triclinic InCsBr₃ (P1̄) / r2SCAN+rVV10 shifted to the HSE06 gap / RI (long-wavelength limit): 1.81 / high-frequency relative permittivity: 3.28 / refractive index n (λ = 589 nm): 1.88 / birefringence in the long-wavelength limit: 0.072 / birefringence value (Δn) at λ = 589 nm: 0.114 / Abbe coefficient: 16
NaSrYCl6 (P-31c) / r2SCAN+rVV10 shifted to the HSE06 gap / RI (long-wavelength limit): 1.67 / high-frequency relative permittivity: 2.79 / refractive index n (λ = 589 nm): 1.69 / birefringence in the long-wavelength limit: 0.025 / birefringence value (Δn) at λ = 589 nm: 0.026 / Abbe coefficient: 43